Calculated properties

PBEsol run on a single Co adatom on Ag(110) (remark: the same calculation in r2SCAN+rVV10 missed its lab check on barriers; the adatom is metastable, as it's lower once it enters or rearranges the surface) finished: lowest hopping diffusion barrier = 0.344 eV, activation energy for surface diffusion by hopping, second-lowest-barrier direction = 1.485 eV, activation barrier for atomic exchange between the adatom and the surface layer = 0.329 eV